SevenNet-0 (machine-learned potential) run on Y4ClF3, atomically thin sheet (remark: doubtful: the cell and its end members may not have kept one structure) finished: alloy formation energy referenced to the corresponding YCl and YF sheets = -6.994 meV atom⁻¹
DFT (PBEsol) run on Y8Cl7F, atomically thin sheet (remark: doubtful: it includes the strain energy of another functional's geometry) finished: alloy formation energy referenced to the corresponding YCl and YF sheets = -3.881 meV atom⁻¹